Calculated properties

compound  space group  theory  lowest q = 0 optical phonon frequency ν_opt (minus sign if imaginary) [cm⁻¹]
Ca2MgPdZn  Imm2  PET-MAD-S 1.6 (machine-learned potential)  87.41